Computed values

## Sr2PdAl [R3m], (11-20) surface, 4.4 Å film
HSE results
vacuum work function: 2.80 eV

## Ti2VC2 [C2/m]
r²SCAN results
E_f: -0.81 eV per atom